First-principles data

## cubic Cs2AgCeCl6 in Fm-3m
r2SCAN+U shifted to the HSE06 gap results
n(0): 1.65
electronic dielectric constant: 2.71
n at 589 nm: 1.66
Abbe coefficient: 55
lowest photon energy with direct absorption coefficient α_dir ≥ 1 μm⁻¹: 5.91 eV
calculated absorption edge offset above Eg: 1.17 eV